Simulation summary

Crystal; Symmetry; System; Functional; Remark; ε(0); experiment
ilmenite-type LiNbO3; R-3; -; r²SCAN+D3(BJ); -; 20.5; LiNbO3 (R3c): static permittivity = 28 (single crystal, along polar axis)
monoclinic RbLi₂PSeS₃; Cm; -; DFT-PBEsol; -; 7.7; -
orthorhombic CdBaF₄; Cmc2₁; cell parameters taken from BaMgF₄; DFT-r2SCAN; -; 8.1; -
rhombohedral TlK₂AsF₆; R3; -; DFT-r2SCAN; -; 19.6; -
monoclinic CaK₂Cl₄; C2/m; -; r²SCAN+D3(BJ); -; 6.6; -
orthorhombic PbNa₂Br₄; Cmmm; -; DFT-r2SCAN; -; 9.5; -
hexagonal TlY₂CsS₄; P6̄m2; -; DFT-PBEsol; -; 15.5; -
trigonal Y₂Cs₂S₃Te; P3m1; -1.5% equibiaxial strain in (0001); DFT-r2SCAN; -; 11.7; -
monoclinic InAlAg₂O₄; C2/m; -; DFT-PBEsol; doubtful: it relaxed to a cell whose proportions differ from the given one's by over 8%; 10.0; -
rhombohedral HfZnO₃; R3̄; -; DFT-r2SCAN; -; 19.7; -
K4IBrCl2F4; Amm2; -3% biaxial strain in the (001) plane; DFT-PBEsol; -; 7.0; -
monoclinic Ag₂CuRbTeSe; Cm; -; DFT-PBEsol; -; 8.1; -
rhombohedral La₂S₃; R3̄; -; DFT-PBEsol; -; 14.6; La2S3 (phase not stated): static permittivity = 19.6 (at 1 kHz)
rhombohedral Al₃YO₆; R3; under uniaxial strain of +2.25% in the [0001] direction, other dimensions fixed; DFT-r2SCAN; -; 13.8; -
trigonal KGeO₆I; P312; uniaxial strain ε = +2.4% along [11̄00]; r²SCAN+D3(BJ); -; 6.9; -
orthorhombic B₂S₃; Cmc2₁; uniaxial strain ε = +0.5% along [100]; DFT-PBEsol; -; 8.6; -